Computed values

| Crystal | Space group | Case | Method | Remark | Relaxed W_sep (total for the two surfaces) [J/m2] |
|---|---|---|---|---|---|
| Rh | Fm-3m | cleavage through a sheet of Au on Rh sites in the (111) plane, 4.0 Au per nm² or 1 per 4 primitive cells of the plane, neutral cell, cut between atomic planes 2.19 Å apart | RPBE on rescaled r²SCAN geometries | not checked against measurements; may be of another magnetic state | 3.00 |